1. gallium mononitride (GaN), indium at the gallium position adjacent to zinc at the gallium position, charge 0, spin 1/2, about Cs symmetry, nucleus: Ga with 4 N at 1.91 to 1.95 Å, 3.8 Å from the atom with the most spin, mean of 2 alike: HSE06 (remark: the isotropic part lacks core polarization) isotropic hyperfine parameter a(⁶⁹Ga) -29.4 MHz, ⁶⁹Ga anisotropic hyperfine parameter b (A∥ = a + 2b) -0.56 MHz